Calculated properties

| Formula | Symmetry | Case | Method | Remark | Result | expt. |
|---|---|---|---|---|---|---|
| Co5Pd3 | I4/mmm | neutral Co vacancy (next to 8 Co and 4 Pd), 32-atom cell | PBEsol+SOC | - | density of states within about 0.4 eV of the Fermi level 1.175 states/eV per atom; net spin moment of the cell 37.94 μB; largest spin moment on one atom 1.870 μB; largest orbital moment on one atom, in size 0.106 μB | - |
| trigonal ZrP2O6F2 | P-3 | neutral F interstitial, supercell size: 33 atoms | LDA | doubtful: the moment doesn't fit the electron count, so bands are partly filled on this k-mesh | net spin moment of the cell 0.556 μB; largest spin moment on one atom 0.045 μB | - |
| tetragonal BaRuRhP2 (barium ruthenium rhodium phosphide) | I-4m2 | neutral vacancy on the P sublattice, 25-atom supercell, elemental reference states | r²SCAN | - | defect formation energy 3.58 eV | - |
| CaTa2O6 | C2/m | - | MACE-MPA-0+D3(BJ) (machine-learned potential) | - | shear modulus (Hill average) 53.81 GPa; Young's modulus (Hill average) 136.9 GPa; Poisson's ratio (Hill average) 0.272; longitudinal speed of sound in a polycrystal 5.100 km/s; transverse speed of sound in a polycrystal 2.853 km/s; elastic Debye temperature 393.3 K | - |
| monoclinic Al6GaAs6Sb | Cm | neutral vacancy on the As sublattice (site 4 of 6), 42-atom supercell, elemental reference states | GGA-PBEsol | doubtful | defect formation energy 3.19 eV | - |
| trigonal HfZrTi4N6 (hafnium zirconium titanium nitride) | P3m1 | O atom occupying a N lattice site (site 2 of 6), 1 out of 24 | GGA-PBEsol | - | substitution energy -1.32 eV | - |
| RhHg2 | P4/mmm | - | r²SCAN | - | lattice constant a 4.585 Å; lattice constant c 3.033 Å | a = 4.551, c = 2.998 Å (PtHg2 type) |
| Au2Sb | P63/mmc | (0001) surface, 8.6 Å film | r²SCAN | - | density of states within about 0.2 eV of the Fermi level 0.366 states/eV per atom | - |
| orthorhombic InAgTeS | I2_12_12_1 | - | r²SCAN | - | volume 28.9 Å³/atom | - |
| Ca4Mg | Cc | neutral Mg vacancy, 30-atom cell | HSE06 | - | density of states within about 0.4 eV of the Fermi level 0.876 states/eV per atom | - |
| tetragonal Zr2AgAl intermetallic | I4/mmm | (100) surface, 4.3-Å-thick slab | r²SCAN | - | surface energy 1.66 J/m2 | - |
| tetragonal Ti2SiAs3 | P-4m2 | Ta atom occupying a Ti lattice site, 1 out of 8 | SevenNet-0 (machine-learned potential) | - | substitution energy 0.61 eV | - |
| YbTl3 intermetallic | - | film, in (111) orientation,, ~8 Å thick | GGA-PBEsol | - | work function 3.67 eV | - |
| monoclinic NaMnO4 (sodium manganese oxide) | P2_1/c | Re atom occupying a Mn lattice site, 1 out of 4 | r2SCAN+rVV10 | - | substitution energy -2.72 eV | - |
| triclinic Fe2Co5PtNi4 intermetallic | P-1 | - | MACE-MPA-0 (machine-learned potential) | - | volume 11.6 Å³/atom | - |
| rhombohedral Cr2Rh2C (chromium rhodium carbide) | R-3m | (10-11) surface, 7.0-Å-thick slab | PBEsol+DMFT | - | largest lasting moment of a d shell in the paramagnet 1.067 μB; largest instantaneous moment of a d shell 2.258 μB; mass enhancement of the quasiparticles 1.574 | - |
| monoclinic Au2GeO3 | Cc | - | M05 | - | onset of strong absorption (10 per μm) 4.514 eV; reflectance at 589 nm 14.04 %; refractive index at 589 nm 2.199; extinction coefficient at 589 nm 0.000; refractive index at 193 nm 2.396; extinction coefficient at 193 nm 1.024 | - |
| tetragonal ZrNi2Si2 (zirconium nickel silicide) | I4/mmm | - | r2SCAN+rVV10 | - | density of states within about 0.4 eV of the Fermi level 0.577 states/eV per atom | - |
| tetragonal TaNb2Ir intermetallic | P4_2/mmc | - | GAM | - | density of states within about 0.4 eV of the Fermi level 0.721 states/eV per atom | - |
| orthorhombic HfRhAl intermetallic | Pnma | (010) surface, 8.5-Å-thick slab | HSE06 | doubtful: it includes the strain energy of another functional's geometry | surface energy 2.02 J/m2 | - |
| orthorhombic AlInBP3 | Pmn2_1 | - | LDA | - | mean electron mass 0.35 m_e | - |
| trigonal Ba7Sr4Ca intermetallic | P-3m1 | - | r²SCAN | - | lattice constant a 6.964 Å; lattice constant c 17.19 Å | - |
| Cu2CdGeTe4 | Fmm2 | - | GGA-PBEsol | - | volume 28.0 Å³/atom | - |
| (001) A15 Mo surface | - | 5.6-Å-thick slab | MS0 | - | work function 4.08 eV | Mo (bcc, Im-3m): work function = 4.53 eV (single crystal, (001) face) |